Computed values

r²SCAN run on tetragonal ThNBr [No. 129] finished: ρ_calc = 8.02 g/cm^3, decomposition energy (negative if stable) = -332 meV per atom, E_coh = 6.26 eV/atom
r²SCAN run on orthorhombic CaMg2Hg [No. 63] finished: solar absorptance α_s (flat surface) = 29 %, plasmonic quality factor −ε_1/ε_2 at 350 nm = 1.28, reflectivity R(λ = 350 nm) = 62 %, daylight transmittance at a film thickness of 10 nm = 24 %, reflectance difference between polarizations at 350 nm = 14 points, ratio of the second-largest to the largest principal plasma energy = 0.95